formula	system	method	remark	reacting Ru-O distance at the transition state [angstrom]	reacting Ru-C distance at the transition state [angstrom]
a-SiO2 (4.1 OH/nm²)	reaction [CHO2]* + Ru(tmm)(CO)3 → [CHO2]Ru(tmm)(CO)2* + CO (Ru(tmm)(CO)3 = tricarbonyl(trimethylenemethane)ruthenium) at a full inhibitor layer of HCOOH (bound by HCOOH + OH* → CHO2* + H2O; 4.1 per nm²), 1.45 nm² surface unit cell	r²SCAN+rVV10	an unconfirmed saddle; one patch of a glass that a learned potential made; the slab has a lower form	2.71	2.74